## ZrTiWN3 [P3m1]
DFT-PBEsol results
average DOS within approximately ±0.2 eV of the Fermi level: 0.445 states/eV per atom

## GaIr2Sb [P-6m2], sheared by +1.5% between the [11-20] and [1-100] axes
DFT-PBE results
average DOS within approximately ±0.2 eV of the Fermi level: 0.399 states/eV per atom
mean carrier speed at the Fermi energy: 7.280 10⁵ m/s
elastic strain energy: 0.474 meV per atom
shear stress τ: 0.551 GPa

## epsilon-Ag3Sn [Pmmn], (001)-plane biaxial strain: +1.5%
PW91 results
average DOS within approximately ±0.2 eV of the Fermi level: 0.273 states/eV per atom

## CSi [P-6m2]
DFT (r2SCAN) results
average DOS within approximately ±0.2 eV of the Fermi level: 0.270 states/eV per atom
mean carrier speed at the Fermi energy: 11.29 10⁵ m/s

## Cl6K2W [Fm-3m]
MS2 results
average DOS within approximately ±0.2 eV of the Fermi level: 1.178 states/eV per atom

## Ag3Cu3SbSn [Pmm2], pressurized to 16 GPa
DFT-PBEsol results
average DOS within approximately ±0.2 eV of the Fermi level: 0.208 states/eV per atom

## cubic perovskite O3RuSr, pressurized to 7.5 GPa
DFT-PBE results
remark: doubtful
average DOS within approximately ±0.2 eV of the Fermi level: 0.588 states/eV per atom

## Co2RuSi6 [Immm]
DFT-PBE results
average DOS within approximately ±0.2 eV of the Fermi level: 0.470 states/eV per atom

## CoFePtRh [Pmmm], lattice fixed to that of FeCoPtNi
WC results
average DOS within approximately ±0.2 eV of the Fermi level: 1.126 states/eV per atom
mean carrier speed at the Fermi energy: 3.080 10⁵ m/s
spin polarisation of the electronic states near the Fermi level: 19.36 %
largest atomic spin magnetic moment: 2.697 Bohr magnetons

## WMoRu6 [P-6m2], +2% biaxial strain in the (0001) plane
DFT-PBEsol results
average DOS within approximately ±0.2 eV of the Fermi level: 1.048 states/eV per atom
elastic strain energy: 20.94 meV per atom
average in-plane stress (tensile positive): 11.66 GPa

## AlMo2N5Si2 [R3m]
DFT-PBE results
average DOS within approximately ±0.2 eV of the Fermi level: 0.208 states/eV per atom

## Ge3Si3Sn2 [R3m]
DFT-PBE results
remark: doubtful
average DOS within approximately ±0.2 eV of the Fermi level: 0.041 states/eV per atom

## W2CuPt [Pmm2], on the lattice of W2IrPt
DFT-PBEsol results
average DOS within approximately ±0.2 eV of the Fermi level: 0.536 states/eV per atom
mean carrier speed at the Fermi energy: 3.938 10⁵ m/s

## TaW3Si3Ge [Pmm2]
PBE+SOC results
average DOS within approximately ±0.2 eV of the Fermi level: 0.498 states/eV per atom

## MnP-type AsCr
DFT (LDA) results
remark: doubtful
average DOS within approximately ±0.2 eV of the Fermi level: 0.457 states/eV per atom

## Sb [Im-3m]
WC results
average DOS within approximately ±0.2 eV of the Fermi level: 0.604 states/eV per atom
mean carrier speed at the Fermi energy: 14.47 10⁵ m/s